| Formula | Space group | System | Functional | Remark | ³³S principal hyperfine coupling constant of smallest magnitude [MHz] | Intermediate-magnitude principal value of the ³³S hyperfine tensor [MHz] | ³³S HFC tensor principal component (largest in magnitude) [MHz] |
|---|---|---|---|---|---|---|---|
| alpha-quartz silica | No. 154 | complex of a carbon dopant on a silicon site and a sulfur dopant on an oxygen site, charge -1, spin 1/2, about C1 symmetry, nucleus: S with 1 Si at 1.97 Å, part of the defect, 3.05 Å from the atom with the most spin | HSE | a lower, rearranged state exists; the isotropic part lacks core polarization | 6.89 | 6.97 | 8.53 |